Simulation summary

HSE06 (relaxed in HSE06) run on H_i in a-In-Zn-O (In:Zn = 1:2), E_F = E_CBM, μ = ½E(H2) (remark: a learned potential made the glass; the activation energy is too high, to judge by measurements) finished: sample-to-sample standard deviation of the sum of the lowest formation energy and the long-range migration barrier, charge state +1 = 0.08 eV